(010) Fr2Zn2Te3 surface in C2/m, slab thickness = 4.5 Å / PET-MAD-S 1.6 (machine-learned potential) (remark: doubtful: the cells may differ in a second way, such as a distortion that only some of them made, so their differences needn't come from the stated change) / surface energy: 0.20 J m-2
(110) Ti4MnRh3 surface in P4/mmm, slab thickness = 4.2 Å / r²SCAN+rVV10 / surface energy: 2.42 J m-2
(100) RbSr2BiO5 surface in Immm, slab thickness = 6.3 Å / PBEsol / surface energy: 0.69 J m-2
(110) CsBaIrH6 surface in F-43m, slab thickness = 8.8 Å / WC (remark: doubtful: it includes the strain energy of another functional's geometry) / surface energy: 0.26 J m-2
MnP-type PtGe in Pnma, (110) surface, 9.4 Å film / HSE06 (remark: doubtful: it includes the strain energy of another functional's geometry) / surface energy: 1.36 J m-2
GaAlN2 in Cm, (010) surface, 4.7 Å film / rev-vdW-DF2 (remark: doubtful: it includes the strain energy of another functional's geometry) / surface energy: 2.31 J m-2
(100) Ti2CuH2 surface in I4/mmm, slab thickness = 9.3 Å / r²SCAN+rVV10 / surface energy: 2.16 J m-2
(010) Ag7Cu3 surface in Amm2, slab thickness = 7.9 Å / PET-OMAD-S (machine-learned potential) / surface energy: 1.23 J m-2
(010) ZrTi3Nb3 surface in P21/m, slab thickness = 11.8 Å / PBEsol / surface energy: 2.03 J m-2
(100) MnCo3 surface in I4/mmm, slab thickness = 6.9 Å / MEAM (force field) / surface energy: 1.96 J m-2
(11-20) Ga4BP5 surface in R3m, slab thickness = 5.6 Å / rMS-RPBEl (remark: doubtful: it includes the strain energy of another functional's geometry) / surface energy: 0.58 J m-2
(001) NbPtAu surface in Cmcm, slab thickness = 9.2 Å / r2SCAN / surface energy: 1.94 J m-2
CrAg8 in I4/mmm, (001) surface, 6.1 Å film / PET-OMat-S (machine-learned potential) / surface energy: 0.88 J m-2
(100) BaPt2Zn4 surface in P42/mnm, slab thickness = 3.9 Å / r²SCAN+D3(BJ) / surface energy: 1.41 J m-2
(110) Ta2AuAl surface in P4mm, slab thickness = 8.0 Å / EAM (force field) / surface energy: 1.35 J m-2
(11-20) Co2NiAl3 surface in P3m1, slab thickness = 4.0 Å / r2SCAN / surface energy: 1.77 J m-2